Y₂ScIn₃Se₆ [C2/m], point defect Ca_{Y}, 1 in every 6 substituted
functional: BEEF-vdW
calculated maximum gap around the Fermi energy: 0.317 eV
calculated gap between the highest occupied and lowest unoccupied levels: 0.000 eV

InAt₃ [C2/m], point defect Mg_{In}, 1 in every 8 substituted
functional: r2SCAN+D3(BJ)
substitution energy: -0.49 eV

ordered Ga₀.₂Al₀.₈P₀.₂As₀.₈ [P1], point defect Sb_{As} (site 4 of 4), 1 in every 12 substituted
functional: r2SCAN
calculated maximum gap around the Fermi energy: 1.694 eV
calculated gap between the highest occupied and lowest unoccupied levels: 1.694 eV

HfAgZn [P6̄m2], (112̄0) facet, thickness t = 4.5 Å
functional: PBEsol
vacuum work function: 4.38 eV

AlPSiS [P3m1], 2D sheet, 3 monolayers
functional: LDA
remark: doubtful
electron affinity χ: 6.01 eV

NbW₄ [C2/m], (100) facet, thickness t = 13.0 Å
functional: PBEsol
calculated VBM–CBM gap: 0.00 eV

CeNi₂Si₂ [I4/mmm], (100) facet, thickness t = 6.0 Å
functional: PBEsol
mean nearest-neighbour distance: 2.384 Å
film thickness (nucleus to nucleus): 4.102 Å
minimum interatomic distance: 2.198 Å

LiSrP [P6̄m2], point defect La_{Sr}, 1 in every 8 substituted
functional: MACE-MPA-0 (machine-learned potential)
substitution energy: -0.35 eV

In₄Sn₅ [I4/mmm], point defect Ga_{Sn} (next to 8 In and 4 Sn), 1 in every 15 substituted
functional: PBEsol
remark: doubtful
substitution energy: 0.21 eV

Ca₃Sn₂PbHg₃O₆Cl₆ [Cm]
functional: PBEsol
cell volume per atom: 20.0 A^3/atom

NaInTiF6 [P312], neutral F vacancy, 27-atom cell
functional: r2SCAN
net μ_spin per cell: 1 Bohr magnetons
max. atomic spin moment ms: 0.595 Bohr magnetons

VSnSe₄ [C2/m], 2D sheet, 1 ML
functional: r2SCAN+D3(BJ)
vacuum work function: 5.78 eV

CoPd3Ni3 [R3m], (11-20) surface, 3.9 Å film
functional: r2SCAN
density of states within about 0.2 eV of the Fermi energy: 0.875 states/eV per atom
spin polarisation near the Fermi level: -60.15 %
max. atomic spin moment ms: 2.192 Bohr magnetons

LaYIn₆ [P4/mmm]
functional: r2SCAN+SOC
density of states within about 0.4 eV of the Fermi energy: 0.432 states/eV per atom

Ti₃PtO [I4/mcm]
functional: PBEsol+DMFT
largest persistent d-electron local moment in the paramagnet: 0.267 Bohr magnetons
largest equal-time local magnetic moment of any d shell: 1.609 Bohr magnetons

Al₂BP₂As [P3m1]
functional: DSH
calculated maximum gap around the Fermi energy: 1.861 eV
calculated gap between the highest occupied and lowest unoccupied levels: 1.861 eV

Hf₃S₄SeTe [Cm], 2D sheet, 2 monolayers
functional: HSE12s
IP: 5.56 eV

MgBeSn₂As₄ [I4̄], (100) facet, thickness t = 5.8 Å
functional: HSE06
calculated smallest valence-to-conduction band gap at the same k-point: 1.004 eV

Hg₅ZnSeTe₅ [P1], point defect Zn_{Hg}⁰ (site 3 of 5), 36-atom supercell, referenced to the pure elements
functional: r2SCAN
ΔEf: -0.68 eV

Fr₂ScTlBr₆ [Fm3̄m], point defect I_{Br}, 1 in every 24 substituted
functional: HISS
calculated maximum gap around the Fermi energy: 4.773 eV
calculated gap between the highest occupied and lowest unoccupied levels: 4.773 eV

TaPtCuZn [F-43m]
functional: OFR2
remark: doubtful: it includes the strain energy of another functional's geometry
heat of formation: -0.31 eV per atom

bcc iron, point defect Al_{Fe}, 1 in every 32 substituted
functional: PBEsol
substitution energy: -0.77 eV

sodium hexafluoroscandate [P2₁/c], (001) facet, thickness t = 4.1 Å
functional: r2SCAN+D3(BJ)
surface energy σ: 0.64 J/m²

Ca₃Cu₄Si₂ [C2/m], point defect Si_{Cu}⁰ (next to 2 Cu and 1 Si), 27 atoms per supercell
functional: r2SCAN
density of states within about 0.4 eV of the Fermi energy: 0.396 states/eV per atom

Pt2PdNi3 [P3m1]
functional: PET-OMat-S (machine-learned potential)
bulk modulus K: 204 GPa

ScZrRuCo [P4mm]
functional: r2SCAN
remark: doubtful: it includes the strain energy of another functional's geometry
heat of formation: -0.53 eV per atom

Cd3Zn5S5Se3 [Cm], neutral Zn vacancy (site 4 of 5), 32-atom cell, from the pure elements
functional: PBEsol
ΔEf: 3.80 eV

ferroelectric lithium niobate [R3c], point defect Pd_{Li}, 1 in every 14 substituted
functional: r2SCAN
cell length a: 5.164 Å
c: 13.93 Å
mean distance between the dopant and its 6 nearest neighbours: 2.312 Å
relative change in mean atomic volume: 1.363 %

Ga₂Al₂NP₃ [R3m], (112̄0) facet, thickness t = 5.5 Å
functional: LDA
remark: doubtful: it includes the strain energy of another functional's geometry
surface energy σ: 0.91 J/m²

La3NiCu3 [C2/m], (001) surface, 14.5 Å film
functional: r2SCAN
surface energy σ: 0.98 J/m²

BaZnSn₂ [Cmcm], (001) facet, thickness t = 7.1 Å
functional: PBEsol
remark: doubtful
density of states within about 0.2 eV of the Fermi energy: 0.544 states/eV per atom

A15 triniobium aluminide, point defect Cd_{Nb}, 1 in every 24 substituted
functional: OFR2
remark: doubtful: it includes the strain energy of another functional's geometry
substitution energy: 0.38 eV